Formula, Space group, Theory, Remark, Mixing energy relative to HfSnS2Se2 and HfSnTe2Se2 in the C2 structure [meV/atom]
Hf2Sn2TeS3Se4, "P1, No. 1", DFT-PBEsol, doubtful: it includes the strain energy of another functional's geometry, 2.326